Computed values

At the SevenNet-0 (machine-learned potential) level, B4 MgO (+3.6% shear strain between [1-100] and [0001]) shows an energy relative to the unstrained cell of 2.432 meV/atom and a shear stress of 1.759 GPa.

At the PBE0@PBE level, CdSnO<sub>2</sub> (P4mm, #99) (remark: doubtful: the step to a band edge, which was taken from another method's bands, may not hold here) shows a computed smallest direct gap of 1.980 eV.

According to GGA-PBEsol, GeSnO4 (P321) has an energy of formation of -1.43 eV per atom.

At the PBE+D3(BJ) level, HfZrI<sub>8</sub> (P2, #3) shows a lowest optical phonon at the zone centre (negative if imaginary) of 25.94 cm⁻¹.

According to GGA-PBEsol, YNi<sub>2</sub>Si<sub>2</sub> (I4/mmm, #139) (-2% uniaxial strain along [001]) has a density of states within about 0.2 eV of the Fermi level of 0.574 states/eV per atom, an energy relative to the unstrained cell of 2.851 meV/atom and a uniaxial stress, positive in tension of -3.481 GPa.

At the GGA-PBE level, TaAs (I41md) (-0.5% biaxial strain in the (001) plane) shows an energy relative to the unstrained cell of 0.888 meV/atom and a mean in-plane stress, positive in tension of -1.592 GPa.

According to GGA-PBE, HfZrO4 (P21/c) (remark: doubtful: it includes the strain energy of another functional's geometry) has an energy relative to the R-3m structure of -45.82 meV/atom.

According to GGA-PBEsol, Cd<sub>4</sub>SSe<sub>2</sub>Te (P3m1, #156) has an energy of formation of -0.50 eV per atom.

According to GGA-PBE, SiGe<sub>7</sub> (Pmm2, #25) (+2% biaxial strain in the (100) plane) has a computed band gap of 0.00 eV.

At the PET-MAD-S 1.6 (machine-learned potential) level, InBAsP (R3m) shows an elastic constant C44 of 42.31 GPa, a Poisson's ratio (Hill average) of 0.285, a Vickers hardness (empirical estimate) of 5.679 GPa, a longitudinal speed of sound in a polycrystal of 4.997 km/s, a transverse speed of sound in a polycrystal of 2.741 km/s and an elastic Debye temperature of 339.8 K.

At the GGA-PBE level, AuCr<sub>2</sub>CoO<sub>4</sub> (C2/m, #12) shows a net moment of 1.00 μB per atom.

At the LDA level, cubic antiperovskite Ca<sub>3</sub>NSb shows a bulk modulus of 69 GPa.

At the PBE+U level, brownmillerite-type Sr<sub>2</sub>MnAlO<sub>5</sub> shows a net moment of 0.44 μB per atom.

At the MACE-MPA-0 (machine-learned potential) level, MnFeAuAl (F-43m, #216) (on the lattice of MnFeNiAl) shows a bulk modulus of 301 GPa.

According to GGA-PBE, Li<sub>2</sub>CuClBr<sub>2</sub> (P3m1, #156) has a density of 3.775 g/cm³, a mean distance to the nearest neighbour of 2.547 Å, a lattice constant a of 3.867 Å, a lattice constant c of 9.263 Å and a mean distance from the Li site to its 6 nearest neighbours of 2.747 Å.

At the GGA-PBEsol level, ZrTi<sub>3</sub>O<sub>8</sub> (Pm, #6) (-1% uniaxial strain along [100]) shows a longest distance from Zr to its first shell of neighbours of 2.140 Å and a mean transverse strain of 0.222 %.